Simulation summary

We ran rev-vdW-DF2 on CH3CHCHC(CH3)O* → CH3CCHC(CH3)O* + H* on Co/Si-terminated CoSi(100) and found that its C-H bond length in the transition state (breaking bond) is 1.66 Å, its TS imaginary mode frequency with a frozen slab (absolute value) is 664 cm-1, its q_Bader(ads) at the TS is -0.79 e and its E_ZPE(TS) − E_ZPE(IS) is -0.13 eV.
We ran rev-vdW-DF2 on the reaction CH2CH* + O* → CH2C* + OH* on Mo(110) and found that its C-H bond length in the transition state (breaking bond) is 1.56 Å, its hydrogen-oxygen distance in the activated complex (bond being formed) is 1.24 Å, its TS imaginary mode frequency with a frozen slab (absolute value) is 1548 cm-1, its q_Bader(ads) at the TS is -1.85 e and its E_ZPE(TS) − E_ZPE(IS) is -0.12 eV.